compound, space group, case, theory, remark, result
one Ta atom on defect-free freestanding single-layer GaSe, -, -, RPBE on r2SCAN+rVV10 geometries, the same calculation in r2SCAN+rVV10 missed its lab check; a lower state that displaces an atom of the sheet isn't counted, "binding energy (at its deepest site, against the free atom, positive if bound) 3.99 eV"
Al (single atom) / free-standing 1L h-BN with tetravacancy (1 B + 3 adjacent atoms missing), -, -, RPBE on r2SCAN+rVV10 geometries, the same calculation in r2SCAN+rVV10 missed its lab check, "binding energy (at its deepest site, against the free atom, positive if bound) 0.92 eV; energy relative to the free atom (at the transition state for passing through) 1.13 eV; energy relative to an adatom on the pristine sheet (at its deepest site) -0.96 eV; energy relative to an adatom on the pristine sheet (at the transition state for passing through) 1.09 eV"
Ni on free-standing graphene with a 21.8° tilt GB (5-7 defects), -, -, r2SCAN+rVV10, this method missed its lab check, "binding energy (at its deepest site, against the free atom, positive if bound) 1.48 eV; energy relative to the free atom (at the transition state for passing through) 2.31 eV; energy relative to bulk Ni (at its deepest site) 3.37 eV; energy relative to bulk Ni (at the transition state for passing through) 7.16 eV; energy relative to an adatom on the pristine sheet (at its deepest site) -0.29 eV; energy relative to an adatom on the pristine sheet (at the transition state for passing through) 3.50 eV"
"lone K atom on a free-standing 1H-MoS₂ sheet, one layer thick, with Re substituting for one Mo", -, -, RPBE on r2SCAN+rVV10 geometries, the same calculation in r2SCAN+rVV10 missed its lab check, "binding energy (at its deepest site, against the free atom, positive if bound) 1.50 eV; energy relative to the free atom (at the transition state for passing through) 9.08 eV; energy relative to an adatom on the pristine sheet (at its deepest site) -0.28 eV; energy relative to an adatom on the pristine sheet (at the transition state for passing through) 10.30 eV"
single Ir atom on freestanding 1H-phase MoS₂ monolayer with both S atoms removed from each of two neighbouring columns, -, -, RPBE on r2SCAN+rVV10 geometries, the same calculation in r2SCAN+rVV10 missed its lab check, "binding energy (at its deepest site, against the free atom, positive if bound) 4.59 eV; energy relative to the free atom (at the transition state for passing through) -3.72 eV; energy relative to an adatom on the pristine sheet (at its deepest site) -2.15 eV; energy relative to an adatom on the pristine sheet (at the transition state for passing through) -1.28 eV"
"one Cu atom on free-standing pristine monolayer 1H-WSe2, at 4% biaxial tension", -, -, HSE06+rVV10 on r2SCAN+rVV10 geometries, the same calculation in r2SCAN+rVV10 missed its lab check, "binding energy (at its deepest site, against the free atom, positive if bound) 1.30 eV; energy relative to the free atom (at the transition state for passing through) -0.11 eV"
one Ca atom on free-standing pristine monolayer 1H-WS2, -, -, rev-vdW-DF2 on r2SCAN+rVV10 geometries, the same calculation in r2SCAN+rVV10 missed its lab check, "binding energy (at its deepest site, against the free atom, positive if bound) 0.86 eV; energy relative to the free atom (at the transition state for passing through) 6.36 eV"
"one lithium atom on a free-standing, defect-free hexagonal BN monolayer", -, -, HSE06+rVV10 on r2SCAN+rVV10 geometries, the same calculation in r2SCAN+rVV10 missed its lab check, "binding energy (at its deepest site, against the free atom, positive if bound) 0.14 eV; energy relative to the free atom (at the transition state for passing through) 6.72 eV"
Cu, Fm3̄m, "pair of substitutional Mg and Cl atoms on the Cu sublattice, 108-site supercell, 2.51 Å apart, on lattice sites 2.53 Å apart, sharing 4 host neighbours", RPBE on rescaled r2SCAN geometries, the same calculation in r2SCAN missed its lab check on indium's pairs in Cu and Ag, binding energy (positive if they attract) 0.223 eV
one Co atom on a substrate-free GaSe single layer with an isolated Se vacancy in the uppermost Se plane, -, -, HSE06+rVV10 on r2SCAN+rVV10 geometries, the same calculation in r2SCAN+rVV10 missed its lab check, "binding energy (at its deepest site, against the free atom, positive if bound) 3.90 eV; energy relative to the free atom (at the transition state for passing through) -1.36 eV; energy relative to an adatom on the pristine sheet (at its deepest site) -2.88 eV; energy relative to an adatom on the pristine sheet (at the transition state for passing through) -0.33 eV"
one Fe adatom on unsupported monolayer graphene bearing a divacancy in the 555-777 configuration, -, -, HSE06+rVV10 on r2SCAN+rVV10 geometries, the same calculation in r2SCAN+rVV10 missed its lab check, "binding energy (at its deepest site, against the free atom, positive if bound) 1.81 eV; energy relative to the free atom (at the transition state for passing through) 1.46 eV; energy relative to an adatom on the pristine sheet (at its deepest site) -1.67 eV; energy relative to an adatom on the pristine sheet (at the transition state for passing through) 1.60 eV"
Al, Fm3̄m, "Ru_Al-H_i pair, 108-site supercell", r2SCAN meta-GGA, not checked against measurements, "binding energy (of the most stable configuration found, positive if they attract) 0.084 eV"
one Ag atom on a substrate-free GaS single layer with an isolated S vacancy in the uppermost S plane, -, -, HSE06+rVV10 on r2SCAN+rVV10 geometries, the same calculation in r2SCAN+rVV10 missed its lab check, "binding energy (at its deepest site, against the free atom, positive if bound) 1.80 eV; energy relative to the free atom (at the transition state for passing through) 0.39 eV; energy relative to an adatom on the pristine sheet (at its deepest site) -1.41 eV; energy relative to an adatom on the pristine sheet (at the transition state for passing through) 0.78 eV"
one Ru atom on free-standing monolayer 1H-MoS₂ with O substituting both S atoms of one column, -, -, HSE06+rVV10 on r2SCAN+rVV10 geometries, the same calculation in r2SCAN+rVV10 missed its lab check; a site away from the opening is lower, "binding energy (at its deepest site, against the free atom, positive if bound) 2.16 eV; energy relative to an adatom on the pristine sheet (at its deepest site) 0.33 eV"
one Zn atom on free-standing pristine monolayer 1T-TiS2, -, -, RPBE on r2SCAN+rVV10 geometries, the same calculation in r2SCAN+rVV10 missed its lab check, "binding energy (at its deepest site, against the free atom, positive if bound) 0.24 eV; energy relative to the free atom (at the transition state for passing through) 1.88 eV"
one Al atom adsorbed on 2% biaxially tensile-strained free-standing pristine monolayer 1H-MoS₂, -, -, RPBE on r2SCAN+rVV10 geometries, the same calculation in r2SCAN+rVV10 missed its lab check, "binding energy (at its deepest site, against the free atom, positive if bound) 1.30 eV; energy relative to the free atom (at the transition state for passing through) 1.76 eV"
isolated Zn atom on suspended single-layer h-BN containing a hexavacancy (one hexagonal ring removed), -, -, rev-vdW-DF2 on r2SCAN+rVV10 geometries, the same calculation in r2SCAN+rVV10 missed its lab check, "binding energy (at its deepest site, against the free atom, positive if bound) 2.08 eV; energy relative to an adatom on the pristine sheet (at its deepest site) -1.96 eV"
Ru, P6₃/mmc, "pair of oxygen interstitials, 96-site supercell", RPBE on rescaled r2SCAN geometries, "not checked against measurements; the interaction reaches far, so further shells and periodic images may matter", "binding energy (of the most stable configuration found, positive if they attract) 0.424 eV"
single Li atom on free-standing graphene with a six-atom vacancy (one ring removed) whose 6 edge atoms are each terminated by one F, -, -, HSE06+rVV10 on r2SCAN+rVV10 geometries, the same calculation in r2SCAN+rVV10 missed its lab check, "binding energy (at its deepest site, against the free atom, positive if bound) 2.85 eV; energy relative to an adatom on the pristine sheet (at its deepest site) -1.53 eV"
"lone Rh atom on unsupported monolayer 1H-MoS₂ with one S vacancy on the upper face, under 2% in-plane biaxial tension", -, -, HSE06+rVV10 on r2SCAN+rVV10 geometries, the same calculation in r2SCAN+rVV10 missed its lab check, "binding energy (at its deepest site, against the free atom, positive if bound) 4.69 eV; energy relative to the free atom (at the transition state for passing through) -1.46 eV; energy relative to an adatom on the pristine sheet (at its deepest site) -1.94 eV; energy relative to an adatom on the pristine sheet (at the transition state for passing through) 1.29 eV"
"one Ta atom on suspended single-layer 1H-WS₂ with two vertically aligned S vacancies, one per face", -, -, HSE06+rVV10 on r2SCAN+rVV10 geometries, the same calculation in r2SCAN+rVV10 missed its lab check, "binding energy (at its deepest site, against the free atom, positive if bound) 6.03 eV; energy relative to the free atom (at the transition state for passing through) -2.01 eV; energy relative to an adatom on the pristine sheet (at its deepest site) -3.87 eV; energy relative to an adatom on the pristine sheet (at the transition state for passing through) 0.16 eV"
one Al atom on free-standing monolayer graphene with a pore from four removed atoms (one C and its three nearest neighbours) edged by 6 atoms each bearing one H, -, -, RPBE on r2SCAN+rVV10 geometries, the same calculation in r2SCAN+rVV10 missed its lab check, "binding energy (at its deepest site, against the free atom, positive if bound) 1.55 eV; energy relative to the free atom (at the transition state for passing through) -0.26 eV; energy relative to an adatom on the pristine sheet (at its deepest site) -0.90 eV; energy relative to an adatom on the pristine sheet (at the transition state for passing through) 0.38 eV"
one Ti atom on free-standing monolayer 1H-MoS2 with two neighbouring empty S columns, -, -, r2SCAN+rVV10, this method missed its lab check, "binding energy (at its deepest site, against the free atom, positive if bound) 5.43 eV; energy relative to the free atom (at the transition state for passing through) -3.55 eV; energy relative to bulk Ti (at its deepest site) -0.55 eV; energy relative to bulk Ti (at the transition state for passing through) 1.32 eV; energy relative to an adatom on the pristine sheet (at its deepest site) -2.99 eV; energy relative to an adatom on the pristine sheet (at the transition state for passing through) -1.11 eV"
one Zr atom on free-standing pristine monolayer 1T-HfS2, -, -, RPBE on r2SCAN+rVV10 geometries, the same calculation in r2SCAN+rVV10 missed its lab check; may not be converged, "binding energy (at its deepest site, against the free atom, positive if bound) 4.70 eV; energy relative to the free atom (at the transition state for passing through) -1.91 eV"
"one Ta atom on suspended single-layer 1H-MoSe₂ with two vertically aligned Se vacancies, one per face", -, -, RPBE on r2SCAN+rVV10 geometries, the same calculation in r2SCAN+rVV10 missed its lab check, "binding energy (at its deepest site, against the free atom, positive if bound) 5.59 eV; energy relative to the free atom (at the transition state for passing through) -3.49 eV; energy relative to an adatom on the pristine sheet (at its deepest site) -3.89 eV; energy relative to an adatom on the pristine sheet (at the transition state for passing through) -1.79 eV"
individual Au atom on a free-standing 1H-WS₂ membrane with a single-atom W vacancy, -, -, HSE06+rVV10 on r2SCAN+rVV10 geometries, the same calculation in r2SCAN+rVV10 missed its lab check, "binding energy (at its deepest site, against the free atom, positive if bound) 3.92 eV; energy relative to an adatom on the pristine sheet (at its deepest site) -3.19 eV"
one W atom on free-standing monolayer 1H-WS2 with one W vacancy, -, -, RPBE on r2SCAN+rVV10 geometries, the same calculation in r2SCAN+rVV10 missed its lab check, "binding energy (at its deepest site, against the free atom, positive if bound) 14.03 eV; energy relative to an adatom on the pristine sheet (at its deepest site) -13.22 eV"
one C atom on free-standing monolayer h-BN with a single N vacancy, -, "the relaxed defect's two sides differ, and one is called the upper", r2SCAN+rVV10, barely checked against measurements, "binding energy (at its deepest site, against the free atom, positive if bound) 11.18 eV"
single Mg atom on freestanding monolayer h-BN with one N vacancy, -, -, HSE06+rVV10 on r2SCAN+rVV10 geometries, the same calculation in r2SCAN+rVV10 missed its lab check, "binding energy (at its deepest site, against the free atom, positive if bound) 0.65 eV; energy relative to the free atom (at the transition state for passing through) 2.70 eV; energy relative to an adatom on the pristine sheet (at its deepest site) -0.49 eV; energy relative to an adatom on the pristine sheet (at the transition state for passing through) 2.86 eV"
one Ca atom on free-standing graphene with a divacancy, -, -, HSE06+rVV10 on r2SCAN+rVV10 geometries, the same calculation in r2SCAN+rVV10 missed its lab check, "binding energy (at its deepest site, against the free atom, positive if bound) 3.12 eV; energy relative to the free atom (at the transition state for passing through) 0.40 eV; energy relative to an adatom on the pristine sheet (at its deepest site) -2.22 eV; energy relative to an adatom on the pristine sheet (at the transition state for passing through) 1.30 eV"
isolated Cu atom on a suspended pristine 1H-MoSe₂ monolayer, -, -, HSE06+rVV10 on r2SCAN+rVV10 geometries, the same calculation in r2SCAN+rVV10 missed its lab check, "binding energy (at its deepest site, against the free atom, positive if bound) 1.26 eV; energy relative to the free atom (at the transition state for passing through) 0.81 eV"
one Ti atom on defect-free freestanding single-layer InSe, -, -, RPBE on r2SCAN+rVV10 geometries, the same calculation in r2SCAN+rVV10 missed its lab check; a lower state that displaces an atom of the sheet isn't counted, "binding energy (at its deepest site, against the free atom, positive if bound) 2.40 eV"